## InSe monolayer/Pt (111) interface
r²SCAN+rVV10 results
Wad (unrelaxed): 0.944 J/m²
interlayer distance: 2.43 Å
work function Φ of the contact: 5.86 eV
change in E_vac after adding the 2D layer: -1.12 eV

## monolayer MoTe2 on Pb(111)
r²SCAN+rVV10 results
Wad (unrelaxed): 0.416 J/m²
interlayer distance: 3.46 Å
work function Φ of the contact: 3.91 eV
change in E_vac after adding the 2D layer: 0.292 eV

## PdS2 monolayer/Ta2Se interface
r²SCAN+rVV10 results
Wad (unrelaxed): 0.334 J/m²
interlayer distance: 3.09 Å
work function Φ of the contact: 3.78 eV
change in E_vac after adding the 2D layer: 0.595 eV

## phosphorene monolayer/CoSi2 (110) interface
r²SCAN+rVV10 results
remark: the sheet didn't stay whole
Wad (unrelaxed): 1.95 J/m²
interlayer distance: 2.33 Å
work function Φ of the contact: 5.02 eV
change in E_vac after adding the 2D layer: -0.353 eV